Simulation summary

Q: What does r²SCAN give for the potassium lead copper iodide K2PbCuI6 in Fm-3m (remark: doubtful)?
A: The DOS near E_F (about ±0.2 eV) is 0.288 states/eV per atom.

Task: estimate the PBEsol result for Hf2Ti2VSi3 in Pm.
Answer: DOS near E_F (about ±0.2 eV) 0.673 states/eV per atom, spin polarization around the Fermi energy 2.64 % and maximum spin magnetic moment on a single atom 0.576 μ_B

Task: estimate the WC result for InAg3 in Fm-3m (on the lattice of InSn3).
Answer: DOS near E_F (about ±0.2 eV) 0.377 states/eV per atom

Task: estimate the PBEsol result for Co2PdNi2 in R-3m.
Answer: DOS near E_F (about ±0.2 eV) 1.234 states/eV per atom, spin polarization around the Fermi energy -72.74 % and maximum spin magnetic moment on a single atom 1.763 μ_B